Computed values

negatively charged NV center in cubic SiC strained by (+2%, +2%, +2%) with ¹³C and ²⁹Si abundances of 3% and 4.7%
functional: r2SCAN with broken-symmetry determinants
triplet-to-singlet excitation energy: 0.19 eV